{"compound": "NbZrTa2N4", "space_group": "Pmm2, No. 25", "method": "r2SCAN meta-GGA", "density of states N(E) averaged over approximately E_F ± 0.2 eV [states/eV per atom]": 0.332}
{"compound": "CaCuAl4Ge2", "space_group": "R-3m, No. 166", "method": "r2SCAN meta-GGA", "density of states N(E) averaged over approximately E_F ± 0.2 eV [states/eV per atom]": 0.193}
{"compound": "Cu2ZrP2", "space_group": "P-3m1, No. 164", "method": "r2SCAN meta-GGA", "density of states N(E) averaged over approximately E_F ± 0.2 eV [states/eV per atom]": 0.124}
{"compound": "A15 Ti3Pd", "method": "WC", "remark": "doubtful: the average over energy may be far from the value at the Fermi level itself, and can even change the other way", "density of states N(E) averaged over approximately E_F ± 0.2 eV [states/eV per atom]": 1.322}
{"compound": "Mo2SnN", "space_group": "R3m", "method": "r2SCAN meta-GGA", "density of states N(E) averaged over approximately E_F ± 0.2 eV [states/eV per atom]": 0.698, "avg. Fermi velocity v_F [10⁵ m/s]": 3.271, "orientationally averaged unscreened plasma frequency [eV]": 4.322, "free-carrier plasma energy in the ab plane [eV]": 4.426, "Drude plasma energy ħω_p along the c axis [eV]": 4.108, "direction-averaged ρλ [10⁻¹⁶ Ω m²]": 11.14}
{"compound": "Au3Al", "space_group": "Imm2, No. 44", "method": "SOGGA", "density of states N(E) averaged over approximately E_F ± 0.2 eV [states/eV per atom]": 0.285, "avg. Fermi velocity v_F [10⁵ m/s]": 9.884}
{"compound": "Mn4SSeTe2", "space_group": "R3m", "system": "on the lattice of Zn4SSeTe2", "method": "GGA-PBEsol", "density of states N(E) averaged over approximately E_F ± 0.2 eV [states/eV per atom]": 0.725, "spin polarization near the Fermi level [%]": -32.53, "highest spin magnetic moment among all atomic sites [μ_B]": 3.938}
{"compound": "Ca2FeAgO6", "space_group": "R-3", "system": "on the lattice of Sr2FeAgO6", "method": "GGA-PBEsol", "density of states N(E) averaged over approximately E_F ± 0.2 eV [states/eV per atom]": 0.487, "spin polarization near the Fermi level [%]": 6.29, "highest spin magnetic moment among all atomic sites [μ_B]": 2.360}
{"compound": "TiPtSi", "space_group": "P6_3mc, No. 186", "method": "TASK", "density of states N(E) averaged over approximately E_F ± 0.2 eV [states/eV per atom]": 0.294}
{"compound": "VCu", "space_group": "Cmmm, No. 65", "system": "in the VIr lattice", "method": "DFT-LDA", "density of states N(E) averaged over approximately E_F ± 0.2 eV [states/eV per atom]": 1.299, "avg. Fermi velocity v_F [10⁵ m/s]": 1.933}
{"compound": "MgScHf", "space_group": "P3m1, No. 156", "method": "HSE06 hybrid DFT", "density of states N(E) averaged over approximately E_F ± 0.2 eV [states/eV per atom]": 0.575, "avg. Fermi velocity v_F [10⁵ m/s]": 2.520, "G_VRH [GPa]": 43.81, "Young's modulus (Voigt–Reuss–Hill average) [GPa]": 106.6, "elastic constant C11 [GPa]": 136.7, "elastic constant C12 [GPa]": 40.78}
{"compound": "MgTiCuZn", "space_group": "F-43m, No. 216", "system": "at p = 10 GPa", "method": "OFR2", "density of states N(E) averaged over approximately E_F ± 0.2 eV [states/eV per atom]": 0.481, "avg. Fermi velocity v_F [10⁵ m/s]": 4.445}
{"compound": "ScZr3Ga2", "space_group": "P-4m2, No. 115", "method": "MS0", "density of states N(E) averaged over approximately E_F ± 0.2 eV [states/eV per atom]": 0.735}
{"compound": "Ga2Al3N3As2", "space_group": "Imm2, No. 44", "method": "GGA-PBEsol", "density of states N(E) averaged over approximately E_F ± 0.2 eV [states/eV per atom]": 0.102, "G_VRH [GPa]": 60.65, "Young's modulus (Voigt–Reuss–Hill average) [GPa]": 155.9, "Poisson's ratio (Voigt–Reuss–Hill average)": 0.285, "estimated Vickers hardness (empirical correlation) [GPa]": 9.158, "polycrystalline longitudinal sound velocity [km s⁻¹]": 6.592}
{"compound": "MoCuAl", "space_group": "Fmmm, No. 69", "system": "in the RuCuAl lattice", "method": "BLYP", "density of states N(E) averaged over approximately E_F ± 0.2 eV [states/eV per atom]": 0.578}
{"compound": "Zr2CO", "space_group": "P4/mmm, No. 123", "method": "r2SCAN+rVV10", "density of states N(E) averaged over approximately E_F ± 0.2 eV [states/eV per atom]": 0.353, "avg. Fermi velocity v_F [10⁵ m/s]": 7.652}
{"compound": "CoFeB2", "space_group": "Amm2", "method": "WC", "density of states N(E) averaged over approximately E_F ± 0.2 eV [states/eV per atom]": 0.651, "avg. Fermi velocity v_F [10⁵ m/s]": 2.071, "spin polarization near the Fermi level [%]": -33.65, "highest spin magnetic moment among all atomic sites [μ_B]": 0.964}
{"compound": "B2 AuMg", "space_group": "Pm-3m, No. 221", "system": "+2.25% equibiaxial strain in (001), other strain components zero", "method": "r2SCAN+SOC", "density of states N(E) averaged over approximately E_F ± 0.2 eV [states/eV per atom]": 0.280, "avg. Fermi velocity v_F [10⁵ m/s]": 13.44, "total energy per atom referenced to zero strain [meV/atom]": 10.06, "average of the two in-plane principal stresses (tension taken as positive) [GPa]": 3.788}
{"compound": "NbRh2Zn", "space_group": "P4/mmm, No. 123", "system": "in the MoRh2Zn lattice", "method": "r2SCAN meta-GGA", "density of states N(E) averaged over approximately E_F ± 0.2 eV [states/eV per atom]": 0.662, "avg. Fermi velocity v_F [10⁵ m/s]": 5.913, "orientationally averaged unscreened plasma frequency [eV]": 7.258, "free-carrier plasma energy in the ab plane [eV]": 7.267, "Drude plasma energy ħω_p along the c axis [eV]": 7.242, "direction-averaged ρλ [10⁻¹⁶ Ω m²]": 6.281}
{"compound": "Zr2MoAg", "space_group": "P4/mmm", "method": "SCAN", "density of states N(E) averaged over approximately E_F ± 0.2 eV [states/eV per atom]": 0.783, "avg. Fermi velocity v_F [10⁵ m/s]": 4.069}
{"compound": "Cu2VTeS3", "space_group": "Cm, No. 8", "system": "biaxial ε_∥ = -0.75%, (001) plane", "method": "revTPSS", "density of states N(E) averaged over approximately E_F ± 0.2 eV [states/eV per atom]": 0.564}
{"compound": "Y6Al2N", "space_group": "Fm-3m, No. 225", "method": "HSE06 hybrid DFT", "density of states N(E) averaged over approximately E_F ± 0.2 eV [states/eV per atom]": 0.706}
{"compound": "epsilon-Cu3Sn", "space_group": "Pmmn, No. 59", "system": "-3.6% equibiaxial strain in (010), other strain components zero", "method": "TM", "density of states N(E) averaged over approximately E_F ± 0.2 eV [states/eV per atom]": 0.247}
{"compound": "PbGe2Si2", "space_group": "R3m, No. 160", "system": "in the SnGe2Si2 lattice", "method": "r2SCAN meta-GGA", "density of states N(E) averaged over approximately E_F ± 0.2 eV [states/eV per atom]": 0.049}
{"compound": "HfPtS3Te", "space_group": "P3m1, No. 156", "method": "SCAN", "density of states N(E) averaged over approximately E_F ± 0.2 eV [states/eV per atom]": 0.161}
{"compound": "Ni2PdIn", "space_group": "P4/mmm", "method": "r2SCAN meta-GGA", "density of states N(E) averaged over approximately E_F ± 0.2 eV [states/eV per atom]": 0.716, "spin polarization near the Fermi level [%]": -66.98, "highest spin magnetic moment among all atomic sites [μ_B]": 0.443}
{"compound": "MoCoRh5In", "space_group": "Pmmm, No. 47", "method": "PBEsol+SOC", "density of states N(E) averaged over approximately E_F ± 0.2 eV [states/eV per atom]": 0.924, "highest spin magnetic moment among all atomic sites [μ_B]": 0.926, "max. abs. orbital moment on a single atom [μ_B]": 0.070}
{"compound": "Sc2PbSb", "space_group": "R-3m, No. 166", "method": "GGA-PBEsol", "density of states N(E) averaged over approximately E_F ± 0.2 eV [states/eV per atom]": 0.406, "avg. Fermi velocity v_F [10⁵ m/s]": 5.418}
{"compound": "ScNiC2", "space_group": "Amm2", "method": "WC", "density of states N(E) averaged over approximately E_F ± 0.2 eV [states/eV per atom]": 0.360, "avg. Fermi velocity v_F [10⁵ m/s]": 3.039}
{"compound": "TiPtRhZn", "space_group": "I-4m2, No. 119", "system": "in the TiPtNiZn lattice", "method": "vdW-DF", "density of states N(E) averaged over approximately E_F ± 0.2 eV [states/eV per atom]": 0.431, "avg. Fermi velocity v_F [10⁵ m/s]": 5.401}
{"compound": "NbZr3Ga2", "space_group": "Fmm2, No. 42", "method": "GGA-PBEsol", "remark": "doubtful: the average over energy may be far from the value at the Fermi level itself, and can even change the other way", "density of states N(E) averaged over approximately E_F ± 0.2 eV [states/eV per atom]": 0.745}
{"compound": "YRu2Ge2", "space_group": "I4/mmm, No. 139", "system": "in the CaRu2Ge2 lattice", "method": "HISS", "density of states N(E) averaged over approximately E_F ± 0.2 eV [states/eV per atom]": 0.316}